{"formula": "tetragonal Nb7Cr", "sg": "I4/mmm", "xc": "HSEsol", "computed band-gap energy [eV]": 0.0}